Calculated properties

With rev-vdW-DF2, we obtain for NbH3Cp2 adsorbed on Si-terminated NbSi2(10-12) (remark: this method missed its lab check) an E_ads (negative if bound) of -1.51 eV and a ΔEf (vs. Nb(s), CH₄(g), H₂(g)) of 9.30 eV.